r2SCAN meta-GGA gives NaPr2OsO6 (space group P2_1/c, monoclinic) a minimum osmium–oxygen bond distance d_min of 1.96 Å, a minimum sodium–oxygen bond distance d_min of 2.26 Å and a minimum praseodymium–oxygen bond distance d_min of 2.37 Å.

r2SCAN meta-GGA predicts that BeSiSb2 (space group I-42d, tetragonal) has a n (E ⊥ c) of 3.487 and a nc of 3.472.

r²SCAN+SOC predicts that hole carriers in Zr2Ni2GaSb (space group I-42d, tetragonal) (remark: The undoped crystal's own electrons and holes change the coefficient by 10 μV/K or more up to 10¹⁸ per cm³ at 600 K and up to 10²⁰ at 900 K, and the second set's often at heavier doping and lower temperature too. Those values, of which some even have their sign reversed, hang on the gap, and on giving electrons and holes the same relaxation time. HSE06 gives these bands a gap of 0.71 eV) has a maximum power factor per unit relaxation time (PF/τ) at room temperature of 25 ×10¹⁰ W/(m K² s), a maximum power factor per unit relaxation time (PF/τ) at 600 K of 45 ×10¹⁰ W/(m K² s) and a maximum power factor per unit relaxation time (PF/τ) at 900 K of 51 ×10¹⁰ W/(m K² s).

r2SCAN meta-GGA predicts that Ni2NbSn (space group Fm-3m) (remark: has imaginary modes; without LO-TO splitting) has a highest-frequency Γ mode without LO–TO splitting of 188 cm-1.

r2SCAN meta-GGA gives kuksite (Pb3Zn3(TeO6)(PO4)2) a highest LO frequency of the IR-active modes of 1101 cm-1.

r²SCAN+SOC predicts that electrons as charge carriers in Ba3SrBi2O9 (space group P-3m1, trigonal) (remark: The undoped crystal's own electrons and holes change the coefficient by 10 μV/K or more up to 10¹⁹ per cm³ at 900 K, and the second set's often at heavier doping and lower temperature too. Those values hang on the gap, and on giving electrons and holes the same relaxation time. r2SCAN usually makes a gap too narrow) has a Seebeck coefficient at 600 K and a carrier concentration of 1e+18 cm⁻³ of -405 uV/K, a Seebeck coefficient at 600 K and a carrier concentration of 1e+19 cm⁻³ of -222 uV/K and a Seebeck coefficient at 600 K and a carrier concentration of 1e+20 cm⁻³ of -78 uV/K.

r²SCAN+U predicts that NiGaO3 (space group P-1, triclinic) has an average second-order on-site IFC of Ni atoms of 382 N/m, an average second-order on-site IFC of Ga atoms of 257 N/m and an average second-order on-site IFC of O atoms of 235 N/m.

r²SCAN+rVV10 gives SnSe (space group P21/m) (remark: without LO-TO splitting) a highest-frequency Γ mode without LO–TO splitting of 165 cm-1.